Calculated properties

[DFT (r2SCAN)] Cs3NaTiO4 (cesium sodium titanium oxide) [Pnma, #62]: magnetization M = 0.00 μB per atom
[DFT (r2SCAN)] bismuth orthophosphate [I4_1/amd, #141]: magnetization M = 0.00 μB per atom